Calculated properties

When tetragonal Hf1 La1 Na1 O6 Sn1 (I-4, tetragonal) is calculated with LDA (remark: doubtful: it includes the strain energy of another functional's geometry), the mixing energy relative to NaLaHf2O6 and NaLaSn2O6 in the I-42m structure is -11.77 meV per atom.